Computed values

rigid-ion Morse (force field) gives zinc metastannate (No. 12) (+1.6% biaxial (100) strain at constant perpendicular cell length) a strain energy Es of 6.569 meV atom⁻¹ and a direction-averaged in-plane stress σip (positive for tension) of 5.215 GPa.

DFT-PBEsol gives ordered In0.5Ga0.5As (No. 156) (+0.75% biaxial strain parallel to (11-20)) a strain energy Es of 0.955 meV atom⁻¹ and a direction-averaged in-plane stress σip (positive for tension) of 0.884 GPa.

SevenNet-l3i5 (machine-learned potential) predicts that ordered MgSn0.25Ge0.25Si0.5O3 (No. 1) (-1% biaxial strain parallel to (100)) has a strain energy Es of 1.022 meV atom⁻¹ and a direction-averaged in-plane stress σip (positive for tension) of -1.298 GPa.

rigid-ion Morse (force field) predicts that TiSi2O6 (No. 5) (uniaxial ε_[010] = +1.6%, ε⊥ = 0) has a strain energy Es of 0.728 meV atom⁻¹ and an axial stress under uniaxial loading (tensile positive) of 1.008 GPa.

MACE-MPA-0 (machine-learned potential) predicts that titanium monosilicide (No. 65) (uniaxial strain ∥ [010]: +2%) has a strain energy Es of 0.851 meV atom⁻¹ and an axial stress under uniaxial loading (tensile positive) of 1.020 GPa.

MACE-MPA-0 (machine-learned potential) gives LaPt3B (No. 191) (+1.6% biaxial strain parallel to (0001)) a strain energy Es of 7.138 meV atom⁻¹ and a direction-averaged in-plane stress σip (positive for tension) of 3.951 GPa.

DFT-PBEsol predicts that CuAu-ordered In0.5Ga0.5Sb (+2% biaxial (001) strain at constant perpendicular cell length) has a strain energy Es of 7.485 meV atom⁻¹ and a direction-averaged in-plane stress σip (positive for tension) of 1.880 GPa.

SevenNet-l3i5 (machine-learned potential) predicts that RuCo7 (No. 38) (uniaxial strain ∥ [010]: +2%) has a strain energy Es of 3.860 meV atom⁻¹ and an axial stress under uniaxial loading (tensile positive) of 5.383 GPa.

PBE+D3(BJ) gives CaAgAs (No. 189) (+1.6% biaxial (0001) strain at constant perpendicular cell length) a strain energy Es of 5.161 meV atom⁻¹ and a direction-averaged in-plane stress σip (positive for tension) of 2.381 GPa.

DFT-PBE predicts that ScAl2N3 (No. 8) (uniaxial ε_[100] = +2.4%, ε⊥ = 0) has a strain energy Es of 5.205 meV atom⁻¹ and an axial stress under uniaxial loading (tensile positive) of 5.965 GPa.

DFT-PBE predicts that BeZnSeTe (No. 156) (-1.5% biaxial strain parallel to (0001)) has a strain energy Es of 4.402 meV atom⁻¹ and a direction-averaged in-plane stress σip (positive for tension) of -2.011 GPa.

DFT (LDA) predicts that InAlNSb (No. 156) (uniaxial strain ∥ [0001]: -2%) (remark: doubtful) has a strain energy Es of 3.103 meV atom⁻¹.

SevenNet-l3i5 (machine-learned potential) predicts that Ba2RuNbO6 (No. 123) (+1.5% biaxial strain parallel to (110)) has a strain energy Es of 4.873 meV atom⁻¹ and a direction-averaged in-plane stress σip (positive for tension) of 3.677 GPa.

PET-OMat-S (machine-learned potential) predicts that B20 nickel monosilicide (uniaxial strain ∥ [001]: -1.2%) has a strain energy Es of 0.464 meV atom⁻¹ and an axial stress under uniaxial loading (tensile positive) of -1.118 GPa.

DFT-PBEsol gives CoNi4Si10 (No. 71) (-2.4% biaxial strain parallel to (001)) (remark: doubtful) a strain energy Es of 14.46 meV atom⁻¹.

PET-OMat-S (machine-learned potential) gives Fe5CoB6 (No. 38) (+2.4% biaxial strain parallel to (100)) a strain energy Es of 10.50 meV atom⁻¹ and a direction-averaged in-plane stress σip (positive for tension) of 8.738 GPa.

DFT-PBE predicts that ordered Sn0.2Ge0.1Si0.7 (No. 8) (+2% biaxial (010) strain at constant perpendicular cell length) has a strain energy Es of 9.821 meV atom⁻¹ and a direction-averaged in-plane stress σip (positive for tension) of 3.276 GPa.

MACE-MPA-0 (machine-learned potential) gives Y4Bi3Sb (No. 221) (+1.5% [110]/[001] shear strain) a strain energy Es of 0.483 meV atom⁻¹ and a τ of 0.328 GPa.

MACE-MPA-0 (machine-learned potential) predicts that ordered SnS1.25Se0.75 (No. 8) (uniaxial ε_[100] = +1.6%, ε⊥ = 0) has a strain energy Es of 1.348 meV atom⁻¹ and an axial stress under uniaxial loading (tensile positive) of 1.062 GPa.

EAM (force field) predicts that ordered Mo0.875W0.125 (No. 229) (uniaxial strain ∥ [001]: -3%) has a strain energy Es of 16.73 meV atom⁻¹ and an axial stress under uniaxial loading (tensile positive) of -11.15 GPa.

DFT-PBE gives SnSi3CGe3 (No. 8) (-1.5% biaxial strain parallel to (001)) a strain energy Es of 4.194 meV atom⁻¹ and a direction-averaged in-plane stress σip (positive for tension) of -2.295 GPa.

PET-OMAD-S (machine-learned potential) predicts that ordered Zr0.25Ti0.75O2 (No. 115) (-3.6% biaxial strain parallel to (110)) has a strain energy Es of 19.83 meV atom⁻¹ and a direction-averaged in-plane stress σip (positive for tension) of -7.488 GPa.

DFT-PBEsol gives Ca3Pb (No. 221) (+2% biaxial strain parallel to (110)) a strain energy Es of 5.160 meV atom⁻¹ and a direction-averaged in-plane stress σip (positive for tension) of 1.356 GPa.

PET-OMat-S (machine-learned potential) predicts that HfZrO4 (Pmmn) (+0.8% biaxial strain in the (001) plane) has a strain energy Es of 2.490 meV atom⁻¹ and a direction-averaged in-plane stress σip (positive for tension) of 4.317 GPa.